DFT results

With scalar-relativistic ωB97M-V, we obtain for the Kr + Au system (two neutral atoms in free space) (lowest electronic state found, classical scattering by the repulsive part of the potential, by centre-of-mass energy) (remark: not checked against measurements) a transport cross-section σtr at E = 100 eV of 5.11 Å², a transport cross-section σtr at E = 300 eV of 3.32 Å², a transport cross-section σtr at E = 1000 eV of 1.91 Å² and a transport cross-section σtr at E = 3000 eV of 1.05 Å². Calculations on a C atom (bonded to H and 2 C) of intact adsorbed acetylacetone (enol) on bare MgO(100) (coverage 0.71 per nm²) with PBEsol ΔSCF on r²SCAN+rVV10 geometries (remark: at best metastable, as a reacted form is lower; less sure, as electrons probably drifted into a level that the hole pulls down) yield a C 1s BE (vs. E_vac of the adsorbate-free surface, one-point calibration to experiment) of 290.01 eV. Calculations on the etch step (*Si)SiHCl2 + HF(g) → *SiH + SiHCl2F(g) (HF breaking the last Si-Si back bond) on H/Si(111) at a coverage of one H on every top-layer Si atom (1.15 nm² cell) with transition-state theory on rev-vdW-DF2//r²SCAN+rVV10 (remark: r2SCAN+rVV10 missed its lab check on barriers) yield a log10 of the elementary-step rate per free surface site in s⁻¹ from the gas at p = 1 Torr and T = 25 °C of -17.2, a log10 of the elementary-step rate per free surface site in s⁻¹ from the gas at p = 1 Torr and T = 250 °C of -8.7, a log10 of the elementary-step rate per free surface site in s⁻¹ from the gas at p = 1 Torr and T = 600 °C of -4.0, a log10 of the rate constant in s⁻¹ for reaction from the adsorbed state at 25 °C of -11.2 and a log10 of the rate constant in s⁻¹ for reaction from the adsorbed state at 250 °C of -1.5. With r²SCAN-D4//ωB97X-D3(BJ), we obtain for gaseous IrF(CO) (name: carbonylfluoroiridium) (remark: the singlet is spin-contaminated, so the true gap is probably about twice this) a singlet energy relative to the triplet (without ZPE) of 0.22 eV. Calculations on the Ruddlesden–Popper (RP) compound Sr5Ti4O13 ((001) film at +0.5% biaxial strain, space group Ccc2, the ideal Ruddlesden-Popper cell's axes a ≤ b) with r²SCAN+rVV10 (remark: not checked against measurements; functionals disagree on whether it's polar; its symmetry isn't settled) yield an average polar displacement of Ti along a of 0.022 angstrom, an average polar displacement of Ti along b of 0.022 angstrom and a site-averaged Ti polar displacement δc of 0.000 angstrom. With RPBE ΔSCF on r²SCAN+rVV10 geometries, we obtain for a C atom (bonded to 3 F and C; one of 2 alike) of intact adsorbed hexafluoroacetylacetone (enol) on (2×2)-O_hcp/Ru(0001) at θ_O = 0.25 (coverage 0.99 per nm²) (remark: its lab check passed, but had no case like this) a C 1s core-level binding energy (CLBE, Fermi-level reference, aligned to one measured peak) of 291.01 eV. Calculations on Ag_Pt defect in a free-standing 1T-PtS2 monolayer with dielectric-dependent range-separated hybrid r²SCAN (remark: the defect holds the carrier little better than the perfect sheet does; such values missed their lab check) yield a transition level ε(−/2−) measured from the VBM of 3.19 eV, a transition level ε(−/2−) measured down from the CBM of -0.03 eV and an absolute (-1/-2) transition level (vacuum level = 0) of -4.08 eV. With r²SCAN+rVV10, we obtain for the reaction MoF6 → MoF5* + F* at a full inhibitor layer of acetylacetone (enol) (bound by Hacac → C5H7O2* + ½ H2; 3.4 per nm²) on clean TiN(100) surface (1.78 nm² cell) (remark: not checked against measurements; the top may be a constrained point on the way into the layer) a transition-state energy relative to the separated reactants of -0.79 eV and a transition-state destabilization by the inhibitor (positive if raised), inhibited minus uninhibited surface at their respective best sites of 3.77 eV.